Computed values

## beta-Si3N4, niobium dopant on a silicon site, M_tot = 0 μ_B at q = +1, M_tot = 1 μ_B at q = 0
DFT-r2SCAN results
remark: such barriers missed their lab check, and real ones can be far lower
classical capture barrier from the configuration-coordinate curves (electron capture at charge +1): 2.39 eV
Marcus capture barrier (electron capture at charge +1): 1.86 eV
classical capture barrier from the configuration-coordinate curves (hole capture at charge 0): 0.72 eV
Marcus capture barrier (hole capture at charge 0): 0.68 eV

## monoclinic HfO2, interstitial rhodium, M_tot = 0 μ_B at q = +3, M_tot = 1 μ_B at q = +2
DFT-r2SCAN results
remark: a lower electronic state was found; from an extrapolated curve; such barriers missed their lab check, and real ones can be far lower
classical capture barrier from the configuration-coordinate curves (electron capture at charge +3): 0.74 eV